Simulation summary

With HSE06 hybrid DFT, we obtain for substitutional Ga on the In site in cubic In2Pt in Fm-3m (on 1 of 16 sublattice sites) a substitution energy of 0.1 eV. Calculations on substitutional K on the La site (3-fold site) in orthorhombic La5Pt2Sn in Fmmm (on 1 of 20 sublattice sites) with r2SCAN meta-GGA yield a substitution energy of 1.4 eV. With BEEF-vdW, we obtain for Ca substituting for Ba (site 1 of 2) in Ba3LaTe4 in Cmmm (1 in 12) (remark: doubtful: it includes the strain energy of another functional's geometry) a substitution energy of 0.9 eV. Calculations on Pb substituting for Al in B2 PdAl in Pm-3m (1 in 16) with mBEEF yield a substitution energy of 2.8 eV. With MACE-MPA-0 (machine-learned potential), we obtain for Zn substituting for Ga in Hf2GaC in P63/mmc (1 in 8) a substitution energy of 0.6 eV. With HSE06 hybrid DFT, we obtain for substitutional Tl on the In site in monoclinic I4InNaRb2 in P2/m (on 1 of 4 sublattice sites) a substitution energy of -0.5 eV. With PET-OMat-S (machine-learned potential), we obtain for In substituting for Ga in Y2Rh3GaGe4 in P-4m2 (1 in 4) a substitution energy of 0.4 eV. With BEEF-vdW, we obtain for substitutional Si on the As site (site 1 of 3) in trigonal As3B6PSb2 in P3m1 (on 1 of 12 sublattice sites) (remark: doubtful: it includes the strain energy of another functional's geometry) a substitution energy of 0.4 eV. Calculations on substitutional Pb on the Al site in tetragonal AlCu4GaScTi in P4/mmm (on 1 of 4 sublattice sites) with PET-MAD-S 1.6 (machine-learned potential) yield a substitution energy of 1.8 eV. With r2SCAN+SOC, we obtain for Cl substituting for P in MgPt5P in P4/mmm (1 in 4) (remark: doubtful: it includes the strain energy of another functional's geometry) a substitution energy of 4.6 eV. With PET-OMat-S (machine-learned potential), we obtain for substitutional Pb on the Pd site in cubic InPd3 in Pm-3m (on 1 of 24 sublattice sites) a substitution energy of 0.1 eV. Calculations on substitutional Ta on the Hf site (next to 5 Hf, 4 Rh and 4 Zr) in tetragonal Hf3Rh2Zr in P4mm (on 1 of 12 sublattice sites) with r2SCAN meta-GGA yield a substitution energy of 0.4 eV. Calculations on substitutional I on the Cl site (2-fold site) in tetragonal Cl3CsSr (on 1 of 18 sublattice sites) with HSE06 hybrid DFT yield a substitution energy of 1.1 eV. With GGA-PBEsol, we obtain for substitutional W on the vanadium site in monoclinic Pt4V in C2/m (on 1 of 6 sublattice sites) a substitution energy of 0.5 eV. Calculations on substitutional Nb on the Ta site in C15 TaV2 in Fd-3m (on 1 of 8 sublattice sites) with r2SCAN+rVV10 yield a substitution energy of 0.2 eV. With r2SCAN meta-GGA, we obtain for substitutional Zr on the Ag site in tetragonal AgInS2 (on 1 of 10 sublattice sites) a substitution energy of 0.0 eV. Calculations on substitutional Te on the S site (site 2 of 2) in rhombohedral C3NS4Y8 in R-3m (on 1 of 8 sublattice sites) with GGA-PBEsol yield a substitution energy of 2.5 eV. With r2SCAN meta-GGA, we obtain for substitutional Hg on the In site (next to 3 In and 6 La) in trigonal Co2In4La3 in P3 (on 1 of 12 sublattice sites) a substitution energy of -0.2 eV. Calculations on substitutional Pb on the vanadium site in tetragonal NV in I4_1md (on 1 of 18 sublattice sites) with DFT-LDA (remark: doubtful: it includes the strain energy of another functional's geometry) yield a substitution energy of 9.3 eV. With PET-OMAD-S (machine-learned potential), we obtain for substitutional Hf on the Zr site (14-fold site) in orthorhombic GeNZr3 in Cmcm (on 1 of 18 sublattice sites) a substitution energy of 0.1 eV. With OFR2, we obtain for As substituting for Si (site 1 of 2) in Nb2IrPdSi2 in Pmc21 (1 in 8) (remark: doubtful: it includes the strain energy of another functional's geometry) a substitution energy of 0.9 eV. Calculations on substitutional Ta on the Ti site in rhombohedral Mo4Ti in R-3m (on 1 of 7 sublattice sites) with r2SCAN+SOC (remark: doubtful: it includes the strain energy of another functional's geometry) yield a substitution energy of 0.1 eV. Calculations on substitutional Cu on the Zn site in cubic RuZn6 in Fm-3m (on 1 of 24 sublattice sites) with GGA-PBEsol yield a substitution energy of 0.0 eV. Calculations on K substituting for Ag in AgBS2 in R3c (1 in 6) with GGA-PBEsol yield a substitution energy of -2.3 eV. With rVV10, we obtain for substitutional Sb on the Sn site (site 1 of 2) in trigonal HfSe8Sn2Zr in P3m1 (on 1 of 6 sublattice sites) a substitution energy of 0.6 eV. With GGA-PBEsol, we obtain for substitutional Sb on the Te site in orthorhombic Cd3HgSe2Te2 in Amm2 (on 1 of 8 sublattice sites) a substitution energy of 1.4 eV. With HSE06 hybrid DFT, we obtain for substitutional Se on the Si site in thortveitite-type O7Sc2Si2 (on 1 of 8 sublattice sites) a substitution energy of 8.9 eV. With r2SCAN meta-GGA, we obtain for substitutional N on the C site in hexagonal C2SSc4Se in P-6m2 (on 1 of 8 sublattice sites) a substitution energy of -2.4 eV. With r2SCAN+SOC, we obtain for S substituting for As in In2AlAs2Sb in I-4m2 (1 in 10) (remark: doubtful) a substitution energy of 0.0 eV. Calculations on substitutional Hg on the Cu site in tetragonal Cs5CuO2Te in P4/mmm (on 1 of 4 sublattice sites) with HSE06 hybrid DFT (remark: doubtful: it includes the strain energy of another functional's geometry) yield a substitution energy of 1.6 eV. With r2SCAN meta-GGA, we obtain for substitutional Co on the Ge site in chalcopyrite-type GeP2Zn (on 1 of 8 sublattice sites) a substitution energy of 1.2 eV. Calculations on substitutional Sr on the Ca site in monoclinic CaSc2Se4Y in P2/m (on 1 of 4 sublattice sites) with HSE06 hybrid DFT yield a substitution energy of 0.2 eV.